First-principles data

ordered Mg0.75Zn0.25O [Pm-3m, #221] by PET-OMAD-S+D3(BJ) (machine-learned potential) -> total-energy difference E − E_Pmmm -2.84 meV/atom
CsPbI2Br [Pmmm, #47], P21/m before relaxation by r2SCAN (remark: doubtful: it includes the strain energy of another functional's geometry) -> total-energy difference E − E_Pmmm -0.01 meV/atom
Cu3Al [Pmmn, #59] by WC (remark: doubtful: it includes the strain energy of another functional's geometry) -> total-energy difference E − E_Pmmm -52.40 meV/atom
MnCo3 [P63/mmc, #194] by LDA (remark: doubtful: it includes the strain energy of another functional's geometry) -> total-energy difference E − E_Pmmm -41.43 meV/atom
ordered PbS0.5Se0.5 [R-3m, #166] by RPBE (remark: doubtful: it includes the strain energy of another functional's geometry) -> total-energy difference E − E_Pmmm -4.95 meV/atom